DFT results

* cubic Sr3Y2Si3O12 (Ia-3d, cubic): DFT-r2SCAN formation enthalpy -3.42 eV atom⁻¹
* Li2WO4-IV: DFT-PBE density 5.80 g/cm³, energy above the convex hull of competing phases 9 meV atom⁻¹, energy of cohesion 5.69 eV atom⁻¹
* rhombohedral CrF3 (R-3c, rhombohedral), element: Cr: r2SCAN+U+V average Hubbard interaction ⟨U⟩ by the linear-response (LR) method at the r2SCAN level 5.60 eV, r2SCAN linear-response inter-site V averaged over the ligands 1.31 eV
* rhombohedral Ba2AsCl (R-3m, rhombohedral): r2SCAN+rVV10 total magnetic moment per atom 0.00 μ_B/atom